First-principles data

Formula	System	Method	Remark	Result
SiH2(NMe2)2 adsorbed on hydroxylated monoclinic HfO2(-111), with 2.3 terminal OH and 2.3 bridging OH per nm²	coverage 0.76 per nm², intact	ωB97M-V//r2SCAN+rVV10	not checked against measurements; a bond of the surface opens	adsorption energy (negative if bound) -1.56 eV
dicobalt hexacarbonyl tert-butylacetylene adsorbed on α-cristobalite SiO2(101) with 4.9 single silanols per nm²	coverage 0.61 per nm², intact	HSE06-D3//r2SCAN+rVV10	the same calculation in r2SCAN+rVV10 missed its lab check	adsorption energy (negative if bound) -0.89 eV
SiMe3Cl adsorbed on Mo(110), with half a layer of O in threefold hollows (2×1)	coverage 0.89 per nm², intact	RPA@PBEsol//r2SCAN+rVV10	not checked against measurements; at best metastable, as a reacted form is lower in r2SCAN+rVV10	adsorption energy (negative if bound) -0.53 eV
Ti(NMe2)4 adsorbed on bare Ge(100), with buckled dimers (p(2×2))	coverage 0.78 per nm², intact	rev-vdW-DF2//r2SCAN+rVV10	the same calculation in r2SCAN+rVV10 missed its lab check	adsorption energy (negative if bound) -1.63 eV
GeH4 adsorbed on β-Si3N4(0001) carrying 6.0 F atoms and 6.0 NH groups per square nanometre	coverage 0.67 per nm², intact	HSE06-D3//r2SCAN+rVV10	not checked against measurements	adsorption energy (negative if bound) -0.32 eV
acetylacetone (enol) adsorbed on Si(111), with one H on each top Si atom	coverage 0.87 per nm², intact	RPA@PBEsol//r2SCAN+rVV10	not checked against measurements; at best metastable, as a reacted form is lower in r2SCAN+rVV10	adsorption energy (negative if bound) -0.28 eV
atomic Cl adsorbed on hydroxylated α-Al2O3(0001), with 15.3 bridging OH per nm²	coverage 0.73 per nm²	ωB97M-V//r2SCAN+rVV10	not checked against measurements	adsorption energy (negative if bound) -0.72 eV; adsorption energy (against half a free Cl2 molecule) 0.53 eV
XeF2/fluorinated β-Ga2O3(010) (F_t 2.9 nm⁻², F_br 8.7 nm⁻²)	coverage 0.73 per nm², intact	r2SCAN+rVV10	not checked against measurements; the surface is metastable, as it has a lower form	adsorption energy (negative if bound) -1.27 eV